Computed values

When Sc₄SiGe₃ in Cm, no. 8 is calculated with MACE-MPA-0 (machine-learned potential), the shear modulus (VRH average) is 66.63 GPa, the isotropic Young's modulus in the Voigt–Reuss–Hill (VRH) scheme is 160.0 GPa, the highest Γ-point phonon frequency of the simulation cell is 291.0 cm-1, the ΔH_mix relative to ScSi (Cmcm) and ScGe (Cmcm) is 6.204 meV/atom, the VRH Poisson's ratio is 0.201 and the longitudinal sound velocity vl (polycrystalline) is 6.174 km/s.
We ran MACE-MPA-0 (machine-learned potential) on intermetallic Fe₂Pt₂Cu₅Ni in Pm, no. 6 and found that its shear modulus (VRH average) is 60.72 GPa, its isotropic Young's modulus in the Voigt–Reuss–Hill (VRH) scheme is 161.1 GPa, its highest Γ-point phonon frequency of the simulation cell is 242.7 cm-1, its ΔH_mix relative to FePtNi₃ (R3m) and FePtCu₃ (R3m) is 8.340 meV/atom, its VRH Poisson's ratio is 0.327 and its longitudinal sound velocity vl (polycrystalline) is 4.584 km/s.
We ran PET-OMAD-S (machine-learned potential) on intermetallic ZrBi in P2₁3, no. 198 and found that its shear modulus (VRH average) is 41.76 GPa, its isotropic Young's modulus in the Voigt–Reuss–Hill (VRH) scheme is 108.8 GPa, its elastic stiffness constant C11 is 175.7 GPa, its elastic stiffness constant C12 is 50.27 GPa, its elastic stiffness constant C44 is 31.64 GPa and its VRH Poisson's ratio is 0.303.
We ran PET-OMat-S (machine-learned potential) on intermetallic Sc₄RhCo₂Zn in R3̄m, no. 166 and found that its shear modulus (VRH average) is 46.38 GPa, its isotropic Young's modulus in the Voigt–Reuss–Hill (VRH) scheme is 121.2 GPa, its elastic stiffness constant C11 is 164.5 GPa, its elastic stiffness constant C12 is 77.40 GPa, its elastic stiffness constant C13 is 71.76 GPa and its elastic stiffness constant C33 is 169.5 GPa.
When GaAl₅As₄Sb₂ in P2, no. 3 is calculated with DFT (PBEsol), the shear modulus (VRH average) is 35.66 GPa, the isotropic Young's modulus in the Voigt–Reuss–Hill (VRH) scheme is 90.32 GPa, the VRH Poisson's ratio is 0.267 and the Vickers hardness predicted by an empirical model is 5.384 GPa.
When Cd₂Zn₃Se₂Te₃ in Cm, no. 8 is calculated with PET-OMat-S (machine-learned potential), the shear modulus (VRH average) is 19.37 GPa, the isotropic Young's modulus in the Voigt–Reuss–Hill (VRH) scheme is 50.49 GPa, the VRH Poisson's ratio is 0.303, the longitudinal sound velocity vl (polycrystalline) is 3.567 km/s, the S-wave velocity of the polycrystalline material is 1.895 km/s and the Debye temperature from elastic wave velocities is 203.8 K.
We ran MACE-MPA-0 (machine-learned potential) on intermetallic Sc₂Fe₃Cu in P6₃/mmc, no. 194 and found that its shear modulus (VRH average) is 52.60 GPa, its isotropic Young's modulus in the Voigt–Reuss–Hill (VRH) scheme is 137.3 GPa, its elastic stiffness constant C11 is 203.9 GPa, its elastic stiffness constant C12 is 96.26 GPa, its elastic stiffness constant C13 is 68.84 GPa and its elastic stiffness constant C33 is 186.1 GPa.
When the strontium aluminum molybdenum oxide Sr₃Al₂MoO₉ in P3̄m1, no. 164 is calculated with PET-OMat-S+D3(BJ) (machine-learned potential), the shear modulus (VRH average) is 100.2 GPa, the isotropic Young's modulus in the Voigt–Reuss–Hill (VRH) scheme is 249.1 GPa, the elastic stiffness constant C11 is 314.0 GPa, the elastic stiffness constant C12 is 96.19 GPa, the elastic stiffness constant C13 is 75.01 GPa and the elastic stiffness constant C33 is 332.5 GPa.
When AlN in F-43m is calculated with DFT-LDA, the shear modulus (VRH average) is 128.1 GPa, the isotropic Young's modulus in the Voigt–Reuss–Hill (VRH) scheme is 317.7 GPa, the elastic stiffness constant C11 is 297.9 GPa, the elastic stiffness constant C12 is 156.2 GPa, the elastic stiffness constant C44 is 190.4 GPa and the VRH Poisson's ratio is 0.240. Measurements on AlN (P63mc) find a shear modulus of 137 GPa (ceramic, 298 K). Measurements on AlN (hexagonal, P63mc) find a Young's modulus of 350 GPa (ceramic, approximate) and a Poisson's ratio of 0.25 (ceramic).
When intermetallic Sc₄RhPd₂Ag in R3̄m, no. 166 is calculated with SevenNet-0 (machine-learned potential), the shear modulus (VRH average) is 9.71 GPa, the isotropic Young's modulus in the Voigt–Reuss–Hill (VRH) scheme is 28.24 GPa, the elastic stiffness constant C11 is 127.2 GPa, the elastic stiffness constant C12 is 100.9 GPa, the elastic stiffness constant C13 is 87.95 GPa and the elastic stiffness constant C33 is 114.7 GPa.
We ran PET-OMAD-S (machine-learned potential) on In5NAs3Sb in R3m and found that its shear modulus (VRH average) is 18.35 GPa, its isotropic Young's modulus in the Voigt–Reuss–Hill (VRH) scheme is 49.56 GPa, its elastic stiffness constant C11 is 77.96 GPa, its elastic stiffness constant C12 is 43.96 GPa, its elastic stiffness constant C13 is 36.46 GPa and its elastic stiffness constant C33 is 109.9 GPa.
When ZrSi₂O₆ in C2/c, no. 15 is calculated with rigid-ion Morse (force field), the shear modulus (VRH average) is 70.60 GPa, the isotropic Young's modulus in the Voigt–Reuss–Hill (VRH) scheme is 178.8 GPa, the VRH Poisson's ratio is 0.266, the longitudinal sound velocity vl (polycrystalline) is 7.891 km/s, the S-wave velocity of the polycrystalline material is 4.454 km/s and the Debye temperature from elastic wave velocities is 633.6 K.